{"compound": "ZnInGaTe2Se2", "space_group": "C2", "method": "rSCAN", "remark": "doubtful: it includes the strain energy of another functional's geometry", "enthalpy of mixing ΔH_mix from the C2 end members ZnIn2Te2Se2 and ZnGa2Te2Se2 [meV per atom]": 8.223}